First-principles data

* a-InGaZnO (In:Ga:Zn = 1:3:6), O atom (bonded to 2 Ga and 2 Zn; 3.07 Å from the defect) at interstitial H (charge -1; as H on metal; nearest metals Zn at 1.6 Å, Zn at 1.7 Å, Zn at 2.7 Å, Zn at 3.0 Å and Zn at 3.0 Å): HSE06 on r2SCAN geometries (remark: such values missed their lab check; a learned potential made the glass; usually not the lowest form at this charge; the sign means little, as η is near 1) ¹⁷O QCC (C_Q) 2.32 MHz
* non-crystalline InGaZnO₄, O atom (bonded to 3 In and 1 Zn; 2.80 Å from the defect) at an O vacancy holding two H (charge +2; as one H on metal and a hydroxyl; the missing O was bonded to 3 In and 1 Ga; nearest metals In at 2.1 Å, In at 2.2 Å, Ga at 2.3 Å, In at 2.4 Å and Ga at 3.4 Å): r²SCAN (remark: such values missed their lab check; a learned potential made the glass; the sign means little, as η is near 1) ¹⁷O QCC (C_Q) 1.04 MHz, η_Q 0.99
* non-crystalline Ga₂O₃, O atom (bonded to 3 Ga; 3.08 Å from the defect) at interstitial H (charge +1; as a hydroxyl; nearest metals Ga at 2.4 Å, Ga at 2.4 Å, Ga at 2.7 Å, Ga at 2.7 Å and Ga at 2.7 Å): HSE06 on r2SCAN geometries (remark: such values missed their lab check; a learned potential made the glass) ¹⁷O QCC (C_Q) 6.29 MHz
* a-InGaZnO (In:Ga:Zn = 2:1:1), O atom (bonded to 3 In and 1 Ga at 1.90 to 2.32 Å), defect-free quenched configuration #5: r²SCAN (remark: such values missed their lab check; a learned potential made the glass; the sign means little, as η is near 1) ¹⁷O QCC (C_Q) 1.50 MHz, η_Q 0.99